DFT results

formula, symmetry, case, theory, remark, result
Ni3Co4Fe7, "P4/mmm, tetragonal", "-2.25% [001] uniaxial strain, lateral dimensions fixed", CHGNet 0.3.0 (machine-learned potential), -, "elastic strain energy 3.052 meV per atom; σ (uniaxial, tension positive) -4.139 GPa"
hexagonal-diamond Ge, -, (0001)-plane biaxial strain: +3.6%, LDA, -, elastic strain energy 29.43 meV per atom; average in-plane stress (σ_xx + σ_yy)/2 (tensile > 0) 5.589 GPa
VNbN2, "Pmm2, orthorhombic", "+1.6% biaxial strain in (001), no Poisson relaxation", SevenNet-l3i5 (machine-learned potential), -, elastic strain energy 10.10 meV per atom; average in-plane stress (σ_xx + σ_yy)/2 (tensile > 0) 9.651 GPa
Pb2STe, "Pmm2, orthorhombic", (100)-plane biaxial strain: -3%, PBEsol, -, elastic strain energy 13.24 meV per atom; average in-plane stress (σ_xx + σ_yy)/2 (tensile > 0) -2.301 GPa
vacancy-ordered double perovskite K2PtBr6, Fm-3m, +3% biaxial strain in the (001) plane, SevenNet-l3i5 (machine-learned potential), -, elastic strain energy 2.584 meV per atom; average in-plane stress (σ_xx + σ_yy)/2 (tensile > 0) 0.387 GPa
Zr3HfO8, "Amm2, orthorhombic", "-3% biaxial strain in (001), no Poisson relaxation", PET-MAD-S 1.6+D3(BJ) (machine-learned potential), -, elastic strain energy 40.30 meV per atom; average in-plane stress (σ_xx + σ_yy)/2 (tensile > 0) -20.63 GPa
GeSb2Se4, "R-3m, rhombohedral", +2.25% [11-20]/[0001] shear strain, LDA, -, elastic strain energy 1.650 meV per atom; τ_shear 0.985 GPa
SnTiPb2O6, "I4/m, tetragonal", "+1% biaxial strain in (110), no Poisson relaxation", LDA, -, elastic strain energy 2.963 meV per atom; average in-plane stress (σ_xx + σ_yy)/2 (tensile > 0) 4.235 GPa
Fe4GeSi3, R3, +2% biaxial strain in the (0001) plane, PBEsol, -, elastic strain energy 12.10 meV per atom; average in-plane stress (σ_xx + σ_yy)/2 (tensile > 0) 8.512 GPa
HfSnS2Se2, P3m1, -0.75% uniaxial strain along [11-20], r²SCAN+D3(BJ), -, "elastic strain energy 0.528 meV per atom; σ (uniaxial, tension positive) -0.925 GPa"
rock-salt NaCl, Fm-3m, +1% uniaxial strain along [001], revPBE, -, "elastic strain energy -0.020 meV per atom; σ (uniaxial, tension positive) 0.299 GPa"
PtHfS4, "P2/m, monoclinic", (001)-plane biaxial strain: -0.8%, PBE+D3(BJ), -, elastic strain energy 0.892 meV per atom; average in-plane stress (σ_xx + σ_yy)/2 (tensile > 0) -0.913 GPa
ZrTiN2O, Cc, -3% biaxial strain in the (001) plane, PET-OMAD-S+D3(BJ) (machine-learned potential), -, elastic strain energy 29.55 meV per atom; average in-plane stress (σ_xx + σ_yy)/2 (tensile > 0) -14.59 GPa
PbSbAsO6, "P-31c, trigonal", (0001)-plane biaxial strain: +1.2%, MACE-MPA-0 (machine-learned potential), -, elastic strain energy 3.557 meV per atom; average in-plane stress (σ_xx + σ_yy)/2 (tensile > 0) 3.298 GPa
NbTaLi2O6, "R-3, rhombohedral", (11-20)-plane biaxial strain: -4.5%, PET-MAD-S 1.6 (machine-learned potential), -, elastic strain energy 47.98 meV per atom; average in-plane stress (σ_xx + σ_yy)/2 (tensile > 0) -17.25 GPa
SnGeO4, "P2_1/c, monoclinic", (100)-plane biaxial strain: -0.75%, PET-OMat-S (machine-learned potential), -, elastic strain energy 1.172 meV per atom; average in-plane stress (σ_xx + σ_yy)/2 (tensile > 0) -2.295 GPa
double perovskite MoZnBa2O6, -, (001)-plane biaxial strain: -0.75%, MACE-MPA-0 (machine-learned potential), -, elastic strain energy 0.578 meV per atom; average in-plane stress (σ_xx + σ_yy)/2 (tensile > 0) -0.931 GPa
Sn4S5SeTe2, Cm, +4.5% biaxial strain in the (010) plane, PBEsol, -, elastic strain energy 16.52 meV per atom; average in-plane stress (σ_xx + σ_yy)/2 (tensile > 0) 2.020 GPa
rock salt VC, -, "+2% biaxial strain in (001), no Poisson relaxation", GFN1-xTB (tight binding), -, elastic strain energy 12.92 meV per atom; average in-plane stress (σ_xx + σ_yy)/2 (tensile > 0) 9.334 GPa
2H-GaAs, -, (0001)-plane biaxial strain: +0.75%, GFN1-xTB (tight binding), -, elastic strain energy 1.020 meV per atom; average in-plane stress (σ_xx + σ_yy)/2 (tensile > 0) 0.909 GPa
MgCaAsI, "Pmm2, orthorhombic", (001)-plane biaxial strain: +1%, PET-OMat-S+D3(BJ) (machine-learned potential), -, elastic strain energy 0.608 meV per atom; average in-plane stress (σ_xx + σ_yy)/2 (tensile > 0) 0.278 GPa
Sn3Sb2Te6, C2/m, +0.5% biaxial strain in the (010) plane, PET-OMAD-S (machine-learned potential), -, elastic strain energy 0.466 meV per atom; average in-plane stress (σ_xx + σ_yy)/2 (tensile > 0) 0.471 GPa
Zn7MgO8, "R3m, rhombohedral", "-1.5% biaxial strain in (10-10), no Poisson relaxation", rigid-ion Morse (force field), -, elastic strain energy 5.649 meV per atom; average in-plane stress (σ_xx + σ_yy)/2 (tensile > 0) -5.336 GPa
WS2, -, "nanosheet, biaxially strained in plane by +1%", MACE-MPA-0 (machine-learned potential), -, "elastic strain energy 2.586 meV per atom; average in-plane stress σ_2D (+ tensile, − compressive) 1.309 N/m"
RbOH, "Cmcm, orthorhombic", +1.5% [010]/[001] shear strain, PBE, -, elastic strain energy 0.011 meV per atom; τ_shear 0.026 GPa
Si7C3, "R3m, rhombohedral", "+1.5% biaxial strain in (0001), no Poisson relaxation", BLYP, doubtful, elastic strain energy 4.118 meV per atom
wurtzite GaN, P63mc, +1.5% biaxial strain in the (0001) plane, GFN1-xTB (tight binding), -, elastic strain energy 3.788 meV per atom; average in-plane stress (σ_xx + σ_yy)/2 (tensile > 0) 3.046 GPa
ScMgGe2, "Amm2, orthorhombic", (001)-plane biaxial strain: +1.6%, PET-OMAD-S (machine-learned potential), -, elastic strain energy 4.820 meV per atom; average in-plane stress (σ_xx + σ_yy)/2 (tensile > 0) 2.480 GPa
SiO2, "Ima2, orthorhombic", (100)-plane biaxial strain: +1.5%, MACE-MPA-0 (machine-learned potential), -, elastic strain energy 0.756 meV per atom; average in-plane stress (σ_xx + σ_yy)/2 (tensile > 0) 0.450 GPa
Ga4Mn, "Im-3m, cubic", (001)-plane biaxial strain: +1.2%, PET-OMat-S (machine-learned potential), -, elastic strain energy 2.446 meV per atom; average in-plane stress (σ_xx + σ_yy)/2 (tensile > 0) 1.841 GPa
AlGaMgO4, "Imma, orthorhombic", (001)-plane biaxial strain: +1.5%, PET-OMAD-S (machine-learned potential), -, elastic strain energy 3.111 meV per atom; average in-plane stress (σ_xx + σ_yy)/2 (tensile > 0) 3.230 GPa
NiCoSi4, "P4/mmm, tetragonal", (001)-plane biaxial strain: -2%, GFN1-xTB (tight binding), -, elastic strain energy 2.566 meV per atom; average in-plane stress (σ_xx + σ_yy)/2 (tensile > 0) -1.711 GPa